Simulation summary

formula; space group; system; method; remark; result
AlB₂N₃; Cmc2₁; (001) in-plane biaxial strain of +3%; DFT (PBEsol); -; "strain energy 27.11 meV atom⁻¹; mean biaxial stress (tension positive) 19.36 GPa"
cooperite (PtS); -; uniaxial strain ε = -1% along [100]; DFT (LDA); -; "strain energy 0.833 meV atom⁻¹; uniaxial stress (+ tensile, − compressive) -1.525 GPa"
InN₄Sc₃; Pm-3m; -3% strain along [111], no Poisson relaxation; DFT (r2SCAN); -; "strain energy 14.66 meV atom⁻¹; uniaxial stress (+ tensile, − compressive) -12.92 GPa"
Ta2O5; Cmmm; +3.6% shear strain between [100] and [010]; PET-OMat-S (machine-learned potential); -; "strain energy 0.897 meV atom⁻¹; shear stress σs 0.541 GPa"
α-Ti; P63/mmc; -2.4% uniaxial strain along [1-100], other dimensions held; MEAM (force field); -; "strain energy 5.650 meV atom⁻¹; uniaxial stress (+ tensile, − compressive) -4.391 GPa"
cinnabar HgTe; -; +2.4% shear, axes [11-20] and [0001]; r2SCAN+D4; -; "strain energy 0.973 meV atom⁻¹; shear stress σs 0.413 GPa"
η-AuSn₄; Ccce; uniaxial strain ε = -3% along [100]; hybrid DFT (HSE06); doubtful; strain energy 3.909 meV atom⁻¹
In4GeS3; I4/mmm; +2% uniaxial strain along [100], other dimensions held; PET-OMat-S (machine-learned potential); -; "strain energy 2.730 meV atom⁻¹; uniaxial stress (+ tensile, − compressive) 1.813 GPa"
FIO₂; Cc; +3% biaxial strain parallel to (010), zero out-of-plane strain; r2SCAN+D3(BJ); doubtful: it relaxed to a cell whose proportions differ from the given one's by over 8%; "strain energy 4.195 meV atom⁻¹; mean biaxial stress (tension positive) 1.301 GPa"
Cr₂V₃W₇; Immm; (100) in-plane biaxial strain of +2.4%; PET-OMAD-S (machine-learned potential); -; "strain energy 17.80 meV atom⁻¹; mean biaxial stress (tension positive) 8.130 GPa"
BaN₄Sn₂Sr; I-4; uniaxial strain ε = -0.5% along [110]; PET-MAD-S 1.6 (machine-learned potential); -; "strain energy 0.046 meV atom⁻¹; uniaxial stress (+ tensile, − compressive) -0.145 GPa"
chalcopyrite AlCuTe₂; -; (001) in-plane biaxial strain of -1.6%; optB86b-vdW+U; -; "strain energy 2.817 meV atom⁻¹; mean biaxial stress (tension positive) -1.033 GPa"
B1 AlN; -; (111) in-plane biaxial strain of -1%; DFT (r2SCAN); -; "strain energy 4.248 meV atom⁻¹; mean biaxial stress (tension positive) -8.099 GPa"
CdSe₂Te₂Zn₃; R3m; uniaxial strain ε = +1.5% along [11-20]; PET-OMat-S (machine-learned potential); -; "strain energy 1.013 meV atom⁻¹; uniaxial stress (+ tensile, − compressive) 0.775 GPa"
CoSi; Pnma; (001) in-plane biaxial strain of +2.4%; GFN1-xTB (tight binding); doubtful: it relaxed to a cell whose proportions differ from the given one's by over 8%; "strain energy 7.201 meV atom⁻¹; mean biaxial stress (tension positive) 3.404 GPa"
α-quartz GeO₂; P3₁21; (0001) in-plane biaxial strain of -1.5%; rigid-ion Morse (force field); -; "strain energy 0.939 meV atom⁻¹; mean biaxial stress (tension positive) -0.622 GPa"
As₃Ga₃InN; Pm; uniaxial strain ε = +2.4% along [001]; hybrid DFT (HSE06); -; "strain energy 4.681 meV atom⁻¹; uniaxial stress (+ tensile, − compressive) 2.987 GPa"
AlN₄Sc₃; Pm-3m; uniaxial strain ε = -0.75% along [001]; DFT (PBEsol); -; "strain energy 0.756 meV atom⁻¹; uniaxial stress (+ tensile, − compressive) -2.900 GPa"
O₃S; P2₁/c; (001) in-plane biaxial strain of +1.5%; SevenNet-l3i5+D3(BJ) (machine-learned potential); -; "strain energy 0.712 meV atom⁻¹; mean biaxial stress (tension positive) 0.533 GPa"
Bi₂O₆Sr; P-31m; (10-10) in-plane biaxial strain of +3%; DFT (r2SCAN); -; "strain energy 10.67 meV atom⁻¹; mean biaxial stress (tension positive) 3.462 GPa"
trirutile MgO₆Ta₂; -; +1.6% strain along [110], no Poisson relaxation; DFT (PBEsol); -; "strain energy 3.440 meV atom⁻¹; uniaxial stress (+ tensile, − compressive) 5.929 GPa"
MgO₂Zn; P-4m2; (001) in-plane biaxial strain of +2%; vdW-DF-C09; -; "strain energy 1.722 meV atom⁻¹; mean biaxial stress (tension positive) 1.291 GPa"
Li4OBr2; I4/mmm; +0.75% uniaxial strain along [110]; LAK; -; "strain energy 0.158 meV atom⁻¹; uniaxial stress (+ tensile, − compressive) 0.460 GPa"
Cd₃Hg₂Se₅; I-4m2; +2% strain along [100], no Poisson relaxation; MACE-MPA-0+D3(BJ) (machine-learned potential); -; "strain energy 2.271 meV atom⁻¹; uniaxial stress (+ tensile, − compressive) 1.231 GPa"